First-principles data

DFT-r2SCAN predicts that Na2LiTl2Br5 (C2/m) (remark: doubtful: the cell and its end members may not have kept one structure) has a Na3Tl2Br5–Li3Tl2Br5 mixing energy (C2/m endmembers as reference) of 21.70 meV per atom.